crystal, space group, case, functional, remark, result
elementary step *C2H6 → *C2H5 + *H over Sc/Si-terminated ScSi(010) (lattice parameters ordered c < a < b), -, -, rev-vdW-DF2, this method missed its lab check, energy barrier for the surface reaction from the adsorbed initial state 1.11 eV; energy of the activated complex relative to the reactant in the gas phase 0.75 eV
rhombohedral ZnInGaO4, R3m, "vanadium on the Zn site, ordered model, charge +1, 2 unpaired electrons, no free-carrier scattering, 1e20 defects/cm³", HSE06 (partly with r2SCAN force constants) + T-matrix and Boltzmann transport, "the same calculation in r2SCAN missed its lab check on dopants that give free carriers; the defect's scattering is probably a little low; leaves out scattering by the defect's spin or reorientation; the real, disordered material conducts heat much less well", in-plane (⊥ c) lattice thermal conductivity at 300 K 26.5 W m-1 K-1; c-axis lattice thermal conductivity κ_L at 300 K 17.3 W m-1 K-1
HfAl2O5 (amorphous), -, "one N2 molecule, at one cell's bottleneck, centred 1.89 Å from the nearest atom of the undisturbed glass, closest contact N to O 2.03 Å", PBE0-D3(BJ) on r2SCAN+rVV10 geometries, "not checked against measurements; a learned potential made the glass; for the intact gas, which may also react with the glass; the gas reacts beyond the saddle; the gas is partly an ion, which semilocal DFT favours; a lower path may be missing", "E_TS − E_gas for permeation (TS: highest point of the easiest path through the glass, gas: free-gas reference state) 5.70 eV; diffusion barrier (highest point on the lowest-barrier path through the glass, relative to the lowest-energy site) 4.88 eV"
a-In2O3, -, "O atom (of a hydroxyl; neighbours In at 2.22 Å (which has 6 O), In at 2.25 Å (6 O), In at 2.27 Å (6 O); H at 0.985 Å; 0.98 Å from the defect) at interstitial H (charge +1; as a hydroxyl; nearest metals In at 2.4 Å, In at 2.7 Å, In at 2.8 Å, In at 2.9 Å and In at 3.7 Å), 1 eV broadening, energy scale calibrated to ZnO's measured peak", LAK with a full core hole on r2SCAN geometries, not checked against measurements; a learned potential made the glass, X-ray absorption cross-section σ at O K-edge peak 1 of 2 1.12 Mb; maximum cross-section σ_max of O K-edge absorption peak 2 of 2 0.83 Mb
hydroxyl-covered wurtzite ZnO(0001) bearing 5.6 μ-OH per nm², -, "etch step *Zn + *OH + HI(g) → *Zn-I + H2O(g) (HI turning OH into H2O), 1.08 nm² cell", rev-vdW-DF2//r2SCAN+rVV10, not checked against measurements; the polar slab has an unscreened field, reaction energy ΔE_r (free reactants → free products) -1.33 eV; reaction energy from separated reactants to separated products at the most favorable site found -1.53 eV; final-state energy relative to the separated reactants (products still adsorbed) -2.34 eV
atomic H adsorbed on Al-terminated θ-CuAl2(001) precovered with 2.2 dmap per nm², -, "1.83 nm² cell, dmap: 1-dimethylamino-2-propoxide", rev-vdW-DF2, this method missed its lab check on clean surfaces; the surface itself rearranges; the clean surface's cell may differ in width, change in E_ads with respect to the pristine surface (positive = less strongly bound) -0.21 eV
cubic CoAl, Pm-3m, "interstitial Ar, most stable site, Ar next to 2 Co and 4 Al, Ar taken from Ar gas", RPBE on rescaled r2SCAN geometries, "not checked against measurements; run without spin, though r2SCAN would give the crystal moments; the small cell strains the interstitial, raising its energy", solution energy without ZPE correction 13.21 eV; heat of solution with the ZPE correction calculated in r2SCAN 13.28 eV
the reaction Zr(CH3CH(CH2)CH3)Cl3* → ZrCl3* + CH3CH(CH2)CH3* on Al-terminated D023-ZrAl3(110), -, -, optB88-vdW//rev-vdW-DF2, this method puts whole depositions too far uphill, reaction energy with each species adsorbed separately 0.37 eV
otherwise uncovered (10-10) surface of InN, -, "reaction CH3* + H* → CH4(g) (recombinative desorption) at two top atoms that face each other across a trough (In-CH3 and N-H), 1.61 nm² cell", rev-vdW-DF2//r2SCAN+rVV10, not checked against measurements, "energy change of reaction, final state = separated products 1.07 eV; ΔE_rxn (adsorbed products, before desorption) 0.89 eV; ΔE_des of the gaseous product 0.18 eV"
gas-phase reaction Ru(acac)2(CO) + SiH3NHSiH3 → RuH(N(SiH3)2)(acac)2(CO), -, second reactant: a molecular model of an imide bridge; surface modeled: silicon nitride; acac: acetylacetonate, PBE0-D3(BJ)//ωB97X-D3(BJ), not checked against measurements, enthalpy of the singlet transition state relative to the separated reactants at 298 K 109.2 kJ/mol
"Si(111), with one H on each top Si atom", -, "etch step (*Si)SiBr3 + HBr(g) → *SiH + SiBr4(g) (HBr breaking the last Si-Si back bond), 1.15 nm² cell", r2SCAN+rVV10, not checked against measurements, adsorption energy E_ads before reaction (negative = exothermic) -0.22 eV; reaction energy ΔE_r (free reactants → free products) -0.41 eV
S replacing O near the interface of amorphous Al2O3 on a single MoS2 layer, -, "3.6 Å into the amorphous Al2O3 from interface 1, at a site bonded to 3 Al, Fermi level at the VBM of monolayer MoS2, against orthorhombic S8 and O2 molecules", r2SCAN+rVV10, one site in one model; includes a wider rearrangement of the stack; not converged with the cell's size; not checked against measurements, "ΔE_f, charge state +2 3.24 eV"
hafnon (HfSiO4), -, Bi on the Si site, HSE, a further charge may be stable; this method missed its lab check, upper limit of the stable charge-state range 1 e
monoclinic HfO2, P2_1/c, "La on the Hf site complexed with F on the O site, charge -1, spin 1/2, on the O site with 3 Hf at a mean 2.08 Å, about C1 symmetry, nucleus: Hf with 7 O at 2.04 to 2.25 Å, 5.62 Å from the atom with the most spin", HSE, "hardly checked against measurements for such a metal; this charge is never the stable one; the orbital term is left out, and may be large; the isotropic part lacks core polarization", ¹⁷⁷Hf principal hyperfine coupling constant (smallest in magnitude) 16.2 MHz; hafnium-177 hyperfine interaction tensor eigenvalue with the middle absolute value 17.2 MHz; ¹⁷⁷Hf principal hyperfine coupling constant (largest in magnitude) 17.6 MHz
amorphous In-Ga mixed oxide with a molar In-to-Ga ratio of 2:1, -, "O atom (bonded to 3 In; 2.92 Å from the defect) at an O vacancy with one H 2.6 Å away (charge -1; as H on metal; the missing O was bonded to 2 In and 1 Ga; the metals nearest to the vacant site are In at 1.4 Å, In at 1.9 Å, Ga at 2.2 Å, In at 3.4 Å and In at 3.4 Å)", LAK on r2SCAN geometries, "such values missed their lab check; a learned potential made the glass; metals trap two of the electrons, and in HSE06 such forms are almost never as stable as charge +1", ¹⁷O C_Q 2.73 MHz
the reactant complex of the gas-phase protolysis WBr5 + CH3CH(CH3)OH → W(CH3CH(CH3)O)Br4 + HBr, -, doublet, ωB97X-D3(BJ), -, relative entropy at 298 K and 1 bar (vs. separated reactants) -178.1 J/(mol K); Hirshfeld fragment charge (first reactant) -0.23 e; spin density summed over the first reactant's atoms 1.00
"clean, distorted cubic TaN(100) surface", -, "Cl atom (bonded to Mo, and to Ta of the surface; Cl-Mo 2.44 Å, Cl-surface Ta 2.41 Å; one of 2 alike) of intact adsorbed MoCl5, coverage 0.65 per nm²", r2SCAN+rVV10, "the thin slab distorts; the surface is metastable, as it has a lower form; may be in another magnetic state", vertical position with respect to the top non-H surface atom prior to adsorption 1.9 Å
wurtzite GaN, P6_3mc, "P on the N site complexed with F on the N site, charge +1, spin 1/2, about C1 symmetry, nucleus: P with 4 Ga at 2.22 to 2.25 Å, part of the defect, 2.23 Å from the atom with the most spin", HSE, this charge is never the stable one; the isotropic part lacks core polarization, ³¹P HFC A_xx (principal value of smallest magnitude) 21.8 MHz; intermediate-magnitude principal value of the ³¹P hyperfine tensor 23.1 MHz; largest-magnitude principal value of the ³¹P hyperfine tensor 50.5 MHz
HF-induced splitting of Hf(OH)3-OHf(OH)3 (HfO2 model cluster) at its Hf–O bond under aqueous conditions, -, "6 further explicit waters, etchant at 1 mol/L, a path on which the metal first binds the new group", r2SCAN-D4/SMD//B3LYP-D4, "this method missed its lab check; includes the metal's uptake of water; the metal may hold too few waters; forms with a further bridge, which can be much lower, were left out", "free energy of the pre-reaction complex with respect to the isolated reactants at 25 °C -124.6 kJ/mol; G(TS1) − G(separated reactants) for Hf–F formation at 25 °C -97.7 kJ/mol; Gibbs free energy of the intermediate (bond intact, new non-water ligand on the metal) relative to the separated reactants at 25 °C -159.6 kJ/mol; G(TS2) − G(separated reactants) for the Hf–O bond-breaking step at 25 °C -107.5 kJ/mol; Gibbs free energy of the product complex relative to the separated reactants at 25 °C -145.5 kJ/mol"
otherwise clean InP(111)A-2×2, -, "reaction CH3* + H* → CH4(g) (recombinative desorption) at two bonded surface atoms (In-CH3 and P-H), 1.80 nm² cell", r2SCAN+rVV10, not checked against measurements, "energy change of reaction, final state = separated products -0.29 eV; ΔE_rxn (adsorbed products, before desorption) -0.44 eV; ΔE_des of the gaseous product 0.15 eV"
the reaction 2 MoOCl4(g) + 3 SiH4(g) → Mo(s) + MoO2Cl2(g) + 3 SiCl2(g) + 6 H2(g), -, -, ωB97M-V with measured sublimation enthalpies, this method missed its lab check, enthalpy change of the reaction at 298 K -1.78 eV
"aqueous conversion of [Cu(C3H4N2)3(H2O)2]²⁺ (square pyramidal, doublet, ligand bound by 3 ring N, protonated at ring N ×3) to [Cu(C3H4N2)3(H2O)3]²⁺ (octahedral, doublet, ligand bound by 3 ring N, protonated at ring N ×3)", -, "balanced by liquid water; ligand, in any protonation state: imidazole", PBE0-D3(BJ)/SMD//B3LYP-D4 with no outer waters, not checked against measurements, ΔG° at 25 °C 9.6 kJ/mol
BN, -, "recoiling N atom, hexagonal BN structure, bonded to 3 B, 192-atom cell at 0 K, at r2SCAN+rVV10's lattice, kicked along [1 -0.27 -0.73 -0.74], 64° from pointing at a bonded neighbour, on a line that passes 0.7 Å from the B atom 4.0 Å ahead, one trajectory after a recoil of 29.7 eV", r2SCAN molecular dynamics, -, potential energy relative to the perfect crystal at 26.34 fs 19.01 eV; potential energy relative to the perfect crystal at 40.08 fs 20.80 eV; potential energy relative to the perfect crystal at 58.44 fs 21.70 eV; potential energy relative to the perfect crystal at 87.14 fs 19.41 eV; potential energy relative to the perfect crystal at 130.48 fs 17.08 eV; potential energy relative to the perfect crystal at 195.22 fs 15.88 eV
B1-phase ZnO with In occupying 12.5% of the cation sites and 6.25% of the cation sites vacant for charge compensation, -, "stress-free, one quasi-random Zn39In6O48 cell", r²SCAN, not checked against measurements, a-axis lattice constant 4.321 Å